We ran GGA-PBEsol on Br5 Cl1 Cs2 Sn1 [I4mm] and found that its formation energy per atom is -1.44 eV/atom.
We ran PET-OMat-S (machine-learned potential) on Cd1 Hg1 Pb1 S5 Sn2 [I4mm] and found that its formation energy per atom is -0.37 eV/atom.